- cubic Sr₂GaNbO₆ (Fm3̄m): r²SCAN V_zz(Sr) 0.00 ×10²¹ V/m², V_zz(Ga) 0.00 ×10²¹ V/m², V_zz(Nb) 0.00 ×10²¹ V/m², V_zz(O) 3.13 ×10²¹ V/m², EFG asymmetry (O) 0.00, O quadrupolar coupling constant C_Q (absolute value) 1.94 MHz
- KCdGeBr5 (C2/c): r2SCAN+rVV10 m_e* 0.64 mₑ
- triclinic KLi₃SiS₄ (P1̄): r²SCAN theoretical minimum direct band gap 4.17 eV
- monoclinic ZnInF₅ (C2/c): r²SCAN V_zz(Zn) -6.56 ×10²¹ V/m², EFG asymmetry (Zn) 0.22, Zn quadrupolar coupling constant C_Q (absolute value) 19.4 MHz, frequency of the uppermost Zn NQR line 5.75 MHz, V_zz(In) 8.27 ×10²¹ V/m², EFG asymmetry (In) 0.47
- TmRuF7 (P21/m): r²SCAN max. spin moment in a sphere (excl. 4f moments) 1.13 μB
- tetragonal LaAcSn₆ (P4/mmm): r²SCAN imaginary part of the interband dielectric function at 3 eV 11, imaginary part of the interband dielectric function at 5 eV 6.0
- monoclinic Y₄IrTe₂Se (P2/m): r2SCAN+rVV10 stiffness coefficient c46 16.0 GPa
- Ra2CuAmO6 (I4/mmm): r2SCAN+U minimum Am–O interatomic distance 1.97 Å, minimum Cu–O interatomic distance 1.98 Å, minimum Ra–O interatomic distance 2.92 Å
- triclinic Cs₂RbTiF₆ (P1̄): r2SCAN+U effective mass of electrons at an angle of 2° to [011] 12 mₑ, electron eff. mass (9° off the (100) normal) 22 mₑ, effective mass of electrons at an angle of 9° to [011̄] 26 mₑ
- orthorhombic Nb₄FeC₂ (Cmcm): r2SCAN + SOC Fe orbital magnetic moment (spin quantization axis along b) 0.060 μB, orbital magnetic moment of iron with spins along the a axis 0.059 μB
- Ta2S3 (P21/m): HSE06 theoretical band-gap energy 0.0 eV
- monoclinic MnTeSe₄ (C2/m): r2SCAN+rVV10 Mn-site μ_spin magnitude (incl. SOC) 3.42 μB, total spin magnetization with SOC 3.03 μB per formula unit